Simulation summary

- amorphous SiO$_2$ surface with an OH density of 4.1 nm⁻², reaction [C4H12NSi]* + Mo(cht)(CO)3 → [C4H12NSi]Mo(cht)(CO)2* + CO (Mo(cht)(CO)3 = tricarbonyl(cycloheptatriene)molybdenum) at a full inhibitor layer of bis(dimethylamino)dimethylsilane (bound by SiMe2(NMe2)2 + H* → SiC4H12N* + C2H7N; 2.1 per nm²), 1.45 nm² cell: rev-vdW-DF2//r2SCAN+rVV10 (remark: not checked against measurements; from a constrained structure, not a true saddle; one patch of a glass that a learned potential made; the reference layer relaxed to a lower form; the slab has a lower form) saddle-point energy relative to the isolated reactants 0.83 eV, activation energy from the adsorbed state 1.61 eV
- isolated neutral Mo–Au atom pair, lowest electronic state found, spin-unrestricted: scalar-relativistic r2SCAN expectation value of the total spin-squared operator S² at r = 0.35 Å 0.75, expectation value of the total spin-squared operator S² at r = 0.4 Å 3.75, expectation value of the total spin-squared operator S² at r = 0.45 Å 3.75, expectation value of the total spin-squared operator S² at r = 0.5 Å 3.75, expectation value of the total spin-squared operator S² at r = 0.6 Å 3.76, expectation value of the total spin-squared operator S² at r = 0.7 Å 8.76
- amorphous Ga2O3, H atom (neighbours Ga at 1.69 Å (which has 3 O), Ga at 1.87 Å (4 O); nearest O at 2.40 and 2.47 Å; H at 2.22 Å) at an O vacancy holding two H (charge 0; as two H on metals; the missing O was bonded to 3 Ga; nearest metals Ga at 1.6 Å, Ga at 1.8 Å, Ga at 2.7 Å, Ga at 2.8 Å and Ga at 3.4 Å): LAK on r2SCAN geometries (remark: such values missed their lab check, which had only other elements; a learned potential made the glass) ²H quadrupolar coupling constant (C_Q) 0.057 MHz, quadrupole asymmetry parameter η 0.19
- isolated neutral Sc–Hf atom pair, lowest electronic state found, head-on collision, by centre-of-mass energy: scalar-relativistic Hartree-Fock (remark: not checked against measurements) minimum interatomic separation R$_{min}$ in a collision at 300 eV 0.841 angstrom, minimum interatomic separation R$_{min}$ in a collision at 1000 eV 0.611 angstrom, minimum interatomic separation R$_{min}$ in a collision at 3000 eV 0.4361 angstrom